First-principles data

Calculations on CrRuAl3 in Cmmm with r2SCAN yield a largest site-resolved magnetic moment of 3.18 μB, a saturation magnetization of 0.00 T, a magnitude of the spin polarisation of the Fermi-level density of states of 0.00 % and an energy by which FM order is favored over the best competing order of -136 meV per magnetic atom.
Calculations on BaLaCoGa6 in F-43m with r2SCAN yield an E_f of -0.4 eV atom⁻¹.
Calculations on Al2MoO6 in P1 with r2SCAN yield a V/N of 14 Å^3/atom.
With r2SCAN, we obtain for the (11-20) surface of HfNbMn3Fe in P63mc a surface energy of 2.3 J/m2.
With r2SCAN, we obtain for HfZn₂GeO₆ in R3, No. 146 a V/N of 10 Å^3/atom.
Calculations on Rh₄Mn₃O₁₁H in P6̄m2, No. 187 with r2SCAN yield a V/N of 10 Å^3/atom.
With r2SCAN, we obtain for Mn₃CrTiZr (112̄3) in P6₃mc, No. 186 a surface energy of 2.1 J/m2.
Calculations on NO₂ in P1̄, No. 2 with HSE06 yield a theoretical E_g of 3.5 eV.
Experiment gives Mn2P (P-62m) a density of 6.32 g/cm³ (Fe2P type). With r2SCAN, we obtain for Fe2P-type Mn2P in P-62m a ρ_calc of 6.27 g cm⁻³, an energy above the convex hull of competing phases of 13 meV atom⁻¹, an atomisation energy per atom of 3.82 eV atom⁻¹ and a N(E_F) of 0.48 per eV per atom.
With r²SCAN+rVV10, we obtain for Au2IrWSe6 in Pm a net spin moment of 0.0 μ_B/atom.
With r2SCAN, we obtain for ZrAl₂GaMgN₅ in R3m, No. 160 an E_f of -1.4 eV atom⁻¹.
In the lab, NbP (tetragonal, I41md) shows a density of 6.5 g/cm³ (298 K). With r2SCAN, we obtain for NbP in P6̄m2, No. 187 a ρ_calc of 6.42 g cm⁻³, an atomisation energy per atom of 6.00 eV atom⁻¹ and a N(E_F) of 0.192 per eV per atom.